rSCAN run on Sc2Mg2S3Te2 (#164) finished: effective mass of electrons = 2.42 mₑ
DFT (LDA) run on CoNi3Al2 (Pmmm), spins up-up-down finished: maximum spin magnetic moment on a single atom = 1.249 μ_B, relative energy vs. the run started with all spins parallel = -0.335 meV per Co atom
hybrid DFT (HSE06) run on Rb2GeBr3Cl2I (Cm), Cm order with 50% unlike pairs (remark: doubtful: it includes the strain energy of another functional's geometry) finished: E − E(Cm order, 60% unlike pairs) = 1.550 meV/atom
DFT (r2SCAN) run on In2CdCu2Se5 (#8), -0.8% biaxial strain in the (001) plane finished: E_strain = 0.676 meV/atom, mean biaxial stress (tension positive) = -0.539 GPa
SevenNet-l3i5 (machine-learned potential) run on Sr2AuO2I (R-3m) finished: shear modulus (VRH average) = 15.82 GPa, Hill Young's modulus EH = 42.59 GPa, C11 = 75.24 GPa, C12 = 37.99 GPa, C13 = 27.54 GPa, C33 = 79.09 GPa
WC run on TiPtNiHg (I-4m2) finished: calculated Eg = 0.00 eV
PET-MAD-S 1.6 (machine-learned potential) run on InSb (#63), -1% biaxial strain in the (010) plane finished: E_strain = 1.117 meV/atom, mean biaxial stress (tension positive) = -0.713 GPa
DFT (r2SCAN) run on N-Nb2O5 (#12), -2.4% biaxial strain in the (001) plane (remark: doubtful: the cell isn't fully relaxed) finished: E_strain = 20.25 meV/atom, mean biaxial stress (tension positive) = -9.538 GPa
TM run on ZrRuSi (P-62m), +4.5% uniaxial strain along [11-20] finished: calculated Eg = 0.00 eV [lab value: unstrained ZrRuSi (Fe2P type, P-62m): band gap 0 eV (a metal, no gap)]
DFT (PBEsol) run on Mn4TiSc (#123) finished: calculated Eg = 0.00 eV
SevenNet-0 (machine-learned potential) run on Ag2Au5V (#139) finished: shear modulus (VRH average) = 12.69 GPa, Hill Young's modulus EH = 36.74 GPa, C11 = 132.0 GPa, C12 = 108.8 GPa, C13 = 111.8 GPa, C33 = 136.2 GPa
DFT (PBEsol) run on Sc2Ge3 (Immm) finished: mean density of states in a window of roughly ±0.2 eV centred on EF = 0.434 states/eV per atom